Computed values

At the r2SCAN level, Cu substituting for Si at the (112)[1-10] symmetric tilt grain boundary in C11b MoSi2 (substituting on the most open Si site, one solute atom per 0.82 nm²) (remark: not checked against measurements) shows an E<sub>seg</sub> relative to a substitutional site in bulk MoSi<sub>2</sub> (negative if bound) of -0.34 eV.